Computed values

N on O's site in amorphous InGaZnO4 of low density (4.75 g/cm³), at an O site originally bonded to Ga at 1.82 Å, In at 2.06 Å, In at 2.11 Å by HSE06 (remark: a learned potential made the glass; not checked against measurements, and a related check on crystals missed; a single hole may be bound too weakly; one site in one model) => effective U of the defect 0.52 eV